formula	space group	case	theory	remark	result
amorphous Si3N4 with 4.3 NH2 and 4.3 NH per nm²	-	reaction [C4H10N]H* + RuO4 → [C4H10N]ORuO2(OH)* at a full inhibitor layer of butylamine (bound by BuNH2 → C4H11N*; 1.7 per nm²), 1.16 nm² cell, gas at 10 Pa	transition-state theory on rev-vdW-DF2//r2SCAN+rVV10	not checked against measurements; its edge-sharing tetrahedra may be unusually reactive; its electronic state is in doubt; one patch of a glass that a learned potential made; the adsorbed precursor is ionized, so this holds only at about one per cell; the slab has a lower form; with estimated vibrations	Arrhenius parameter E_a for the rate constant from the adsorbed state at 250 °C 0.82 eV; log10(k/s⁻¹) from the adsorbed state at 250 °C 3.4
Cu atom at the [1-210]-axis symmetric tilt grain boundary on the (20-21) plane of hcp Ru	-	Ru-site substitution at the site of greatest compression, GB area per solute 0.72 nm²	r²SCAN	this method missed its lab check	ΔE_seg (bulk Ru substitutional reference, negative = exothermic segregation) -0.35 eV
near-interfacial nitrogen vacancy in the Si3N4/Si(111) system	-	3.6 Å from interface 2 in a-Si3N4, coordinated by 3 Si	HSE06	one site in one model; includes a wider rearrangement of the stack; the carrier is trapped on other atoms nearby; its rebonding leaves an atom further out short of a bond; not converged with the cell's size; this method missed its lab check	U_eff = E(q+1) + E(q−1) − 2E(q) at q = +2 -0.39 eV; U_eff = E(q+1) + E(q−1) − 2E(q) at q = +1 1.76 eV; U_eff = E(q+1) + E(q−1) − 2E(q) at q = 0 -0.41 eV
α-cristobalite SiO2(101) with 4.9 single silanols per nm²	-	band of the bend of OH bonded to Si (mixed with the motion of the slab's own bonds; Si-O stretch of OH bonded to Si; 4 modes per cell) at the reacting site before the step O-H* + HfCp(NMe2)3 → O-Hf(C5H5)(NMe2)2* + HNMe2, 1.6 nm² cell	r2SCAN+rVV10	such values missed their lab check in r2SCAN+rVV10	intensity-weighted ⟨ν̃_harm⟩ 972 cm^-1; vibrational wavenumber in the harmonic approximation with hydrogen exchanged for deuterium 761 cm^-1
amorphous InGaZnO4	-	O atom (bonded to 2 Ga and 1 Zn; 2.90 Å from the defect) at an O vacancy holding two H (charge 0; as two H on metals; the missing O was bonded to 1 Ga and 3 Zn; nearest metals Zn at 1.7 Å, Zn at 1.9 Å, Zn at 2.5 Å, Ga at 3.1 Å and In at 3.4 Å)	LAK on r2SCAN geometries	such values missed their lab check; a learned potential made the glass; the sign means little, as η is near 1	NQCC C_Q for ¹⁷O 4.46 MHz
monoclinic zirconia	-	Zr self-interstitial (Zr_i), charge +3, spin 1/2, about C1 symmetry, nucleus: Zr with 7 O at 2.03 to 2.38 Å and 1 Zr at 2.57 Å, part of the defect and with the most spin	PBEsol on HSE06 geometries	-	Voronoi spin population of the atom 0.326 electrons
dissociative electron ionisation of isolated SiH3(NH2) (products: SiH3, NH2⁺, 2 e⁻)	-	-	ωB97M-V//ωB97X-D3(BJ)	not checked against measurements	thermodynamic threshold energy at 0 K 15.51 eV
single Zr atom on freestanding h-BN monolayer with a 21.8° tilt grain boundary of pentagon-heptagon (5-7) pairs containing B-B bonds	-	activated state for permeation through the membrane	r2SCAN+rVV10	-	energy cost of deforming the sheet 8.84 eV
P42/nmc-phase Hf0.5Zr0.5O2 whose cation sites are 12.5% Sc and whose O sites are 3.12% vacant, the vacancies compensating the dopant	-	ε_xx = ε_yy = 0% referred to the polar phase's (111) plane, this phase's own lowest-energy orientation, one SQS realization, Hf14Zr14Sc4O62	PBEsol	not checked against measurements	shortest pseudocubic lattice parameter 5.055 Å; intermediate pseudocubic lattice constant 5.056 Å; longest pseudocubic axis 5.135 Å
wurtzite AlN with Zn on 12.5% of the cation sites and Si on 12.5% of the cation sites	-	stress-free, one quasi-random Al36Zn6Si6N48 cell, uniform polarization reversal through the layered hexagonal structure	HSE06 on r2SCAN+rVV10 geometries	-	calculated E_gap (at the transition state) 3.49 eV
dissociative ionization of gas-phase CH2FI by electron impact to give CHFI⁺ + H + 2e⁻	-	-	r2SCAN-D4//ωB97X-D3(BJ)	-	thermodynamic threshold energy at 0 K 12.15 eV
Cl-passivated Si(001)-(2×1) with −1.5% biaxial in-plane strain	-	reaction SiH4(g) + Cl* → H* + SiH3Cl(g) (exchange with a surface group; the two bonds swap partners) at a surface Si atom, in-plane supercell area 2.29 nm²	ωB97M-V//r2SCAN+rVV10	not checked against measurements	adsorption energy before reaction (negative if bound) -0.15 eV; reaction energy with both reactants and products at infinite separation -0.03 eV; reaction energy from separated reactants to adsorbed products, before desorption 0.01 eV
isolated neutral As–Zr atom pair	-	lowest electronic state found, relative to the separated-atom limit	scalar-relativistic LDA	not checked against measurements	V(r = 0.3 Å) 8374.5 eV; V(r = 0.35 Å) 5649.3 eV; V(r = 0.4 Å) 3903.8 eV; V(r = 0.45 Å) 2799.2 eV; V(r = 0.5 Å) 2075.6 eV; V(r = 0.6 Å) 1109.5 eV
the reaction BCl* + H* → HCl* + B* on W(110)	-	-	RPBE//rev-vdW-DF2	not checked against measurements	ΔE_rxn (species adsorbed separately) 1.89 eV
a-InGaZnO (In:Ga:Zn = 3:1:1)	-	O atom (bonded to 3 In at 2.03 to 2.09 Å), quenched, defect-free, sample ID 2	LAK on r2SCAN geometries	such values missed their lab check; a learned potential made the glass	NQCC C_Q for ¹⁷O 4.48 MHz
wurtzite Al0.67Sc0.33N with Y on 8.33% of the cation sites	-	(0001) film at -1% biaxial strain, one quasi-random Al28Sc16Y4N48 cell	HSE06 on r2SCAN+rVV10 geometries	this method missed its lab check	calculated E_gap (counting any defect levels) 4.37 eV
molybdenum	No. 229	step edge parallel to [1-10] between (110) terraces, unreconstructed, monatomic step, from vicinal (9 9 -2), terrace width 14.1 Å	r2SCAN+rVV10 on rescaled PBEsol geometries	this method missed its lab check	step formation energy E_step per unit cell along the step 864 meV; step line energy 194.1 meV/Å
ordered Sc0.125Al0.875N	No. 8	Ti in an interstitial position (Ti_i), atomically ordered alloy	DD-RSH-CAM	-	d_min(Ti–N), q = +4 1.83 Å; d_min(Ti–N), q = +3 1.90 Å; d_min(Ti–N), q = +2 2.10 Å; d_min(Ti–N), q = +1 2.21 Å; d_min(Ti–N), q = 0 2.18 Å; d_min(Ti–N), q = -3 2.00 Å
CH4/graphene (one molecule, free-standing sheet, one C6 ring missing, 6 rim C replaced by O)	-	transition-state structure for through-plane transport	r2SCAN+rVV10	-	harmonic frequency of the guest's 13th highest mode (frozen sheet) 154 cm^-1; magnitude of the imaginary frequency along the path for a fixed sheet 141 cm^-1
Al-terminated B20 PtAl(110) with a flat, clean surface	-	cut with its top layer 0.65 Å above the next (Al/Pt) layer, primitive surface cell	PBEsol + spin-orbit coupling + Boltzmann transport	the same calculation in r2SCAN missed its lab check on pure metals; leaves out conduction by topological surface states	degree of diffuse electron scattering, 1 - p (0 when purely specular) 0.381; direction-averaged (ρ − ρ_bulk)·d per surface of a thick film 27.09 μΩ cm nm; dρ/d(1/t) per surface in the thick-film limit, J ∥ [001] 19.95 μΩ cm nm; dρ/d(1/t) per surface in the thick-film limit, J ∥ [1-10] 34.19 μΩ cm nm; surface diffuseness 1 − p of the unrelaxed structure (0 = fully specular) 0.380; Δρ·d per surface, thick-film limit, p = 0 71.03 μΩ cm nm
indium arsenide	No. 216	substitutional As on the In site at the (111) intrinsic stacking fault, net charge 0 e	HSE06 on r2SCAN geometries (VASP)	not checked against measurements	ΔE_seg (site adjacent to the fault plane, nearest position, negative = segregation favored) -0.051 eV
hydroxylated monoclinic HfO2(-111), with 2.3 terminal OH and 2.3 bridging OH per nm²	-	F atom (in F5Mo; bonded to Mo, and to Hf of the surface; one of 3 alike) of the adsorbed product of the step O-H* + MoF6 → O-MoF5* + HF, coverage 0.76 per nm²	r2SCAN+rVV10	the product may have lower forms	bond distance R(F–Mo) 2.12 Å; F–Hf(surf) bond length 2.08 Å; height along the surface normal, measured from the adsorbate-free slab's topmost heavy atom 0.3 Å
TiCl4 adsorbed on a free monolayer of h-BN	-	coverage 0.74 per nm², intact	ωB97M-V//r2SCAN+rVV10	not checked against measurements	adsorption energy E_ads (negative = exothermic) -0.45 eV
Hf0.5Zr0.5O2 with the monoclinic P21/c structure, Ca acceptors on 6.25% of the cation sublattice, O-site vacancies (3.12%) providing charge compensation	-	zero stress, one Hf15Zr15Ca2O62 special quasirandom structure (SQS)	r2SCAN+rVV10	-	mean Bader net atomic charge on calcium 1.58 e; mean Bader net atomic charge on hafnium 2.72 e; mean Bader net atomic charge on zirconium 2.67 e; mean Bader net atomic charge on oxygen -1.36 e
hexagonal wurtzite ZnO	-	film orientation (0001), biaxial strain ε = +3%	r2SCAN+rVV10	not checked against measurements	ε_11^S (static, ⊥ c) 9.34; static dielectric tensor component ε_33 at fixed strain 10.43
a-InGaZnO (In:Ga:Zn = 2:1:2)	-	Zn atom (bonded to 5 O; to 4 O without the defect; 2.68 Å from the defect) at interstitial H (charge +1; as a hydroxyl; nearest metals Ga at 2.3 Å, Ga at 2.5 Å, Zn at 2.7 Å, Ga at 3.3 Å and In at 3.3 Å)	HSE06 on r2SCAN geometries	such values missed their lab check; a learned potential made the glass; includes a lasting rearrangement of the glass	zinc-67 quadrupolar coupling C_Q -14.6 MHz
aqueous-phase reaction of HF2⁻ with GeH2(GeH3)-GeH3 (Ge cluster model) that breaks the Ge-Ge bond	-	with 3 extra water molecules treated explicitly, 1 mol L⁻¹ etchant, direct pathway involving no adduct	ωB97M-V/C-PCM//B3LYP-D4	this method missed its lab check; the change with temperature is unreliable; a lower path may exist; ωB97M-V's barriers for Ge and SiGe are far above those from measured etch rates	per-bond log10 TST rate (rate in s⁻¹) for 1 M etchant at T = 80 °C -11.4
clean Si(001)-2×1	-	reaction NH3(g) → NH2* + H* (dissociative adsorption; NH2 goes to the Si atom and H to the Ge atom) at neighbouring atoms of two dimers in one row (bare Si and bare Ge), 2.36 nm² cell	HSE06-D3(BJ)//r2SCAN+rVV10	r2SCAN+rVV10 missed its lab check on barriers; a state with two lone dangling bonds may have a lower, spin-polarized form; the adsorbed state is at another site	surface reaction barrier from the adsorbed reactant, E_act 1.28 eV
aqueous-phase Si–C bond cleavage by H2O in a SiF3-CH3 cluster model of low-k organosilicate glass	-	associative route in pure H₂O, 4 explicit waters in addition to the reactants	PBE0-D3(BJ)/SMD//B3LYP-D4	this method missed its lab check; the change with temperature is unreliable	log10(k_Eyring/s⁻¹) per bond at 80 °C in pure water -10.6; log10(k_Eyring/s⁻¹) per bond at 160 °C in pure water -8.1
*MoF5 + *SiCl3 → *MoF4 + *SiCl3F on Si-terminated tetragonal-phase MoSi2(112)	-	-	optB88-vdW//rev-vdW-DF2	this method puts whole depositions too far uphill	ΔE_rxn (species adsorbed separately) 0.28 eV
Si2N2O	Cmc21	Al on Si's site, charge 0, spin 1/2, about C1 symmetry, nucleus: O with 2 Si at 1.61 to 1.64 Å, 2.64 Å from the atom with the most spin	r2SCAN on HSE06 geometries	in a test radical the isotropic part was over 25% off the all-electron value	isotropic part of the ¹⁷O hyperfine tensor -11.0 MHz; uniaxial hyperfine constant b of the oxygen-17 nucleus (A∥ = a + 2b) -5.22 MHz
thermal ALD of NiSi on Ni/Si-terminated NiSi(111) from Ni(CH2CHCH2)Cp, then SiCl4, then H2	-	doses: 10 Pa for 2 s then 100 Pa for 10 s then 100 Pa for 10 s, with 5 s purges	a mean-field microkinetic model on RPBE//rev-vdW-DF2 (worse than guessing on published processes)	this model missed its lab check; the model has no sink for the precursor's carbon, so any that stays limits growth; no growth of NiSi, with solid C favoured; that may be false, as this functional puts deposition too far uphill	net Ni loading per cycle at T = 200 °C 0.00 atoms/nm²; net Si loading per cycle at T = 200 °C 0.00 atoms/nm²